crystal, case, theory, remark, energy of segregation from the same kind of site in bulk CuAl2 to the most stable site (negative if bound) [eV]
Mo substituting for Cu at the Σ5 (310)[001] symmetric tilt grain boundary in θ-CuAl2, 1.1 solute atoms per nm², RPBE, "not checked against measurements; may include another fault beside the boundary; a lower, rearranged form isn't counted", -0.05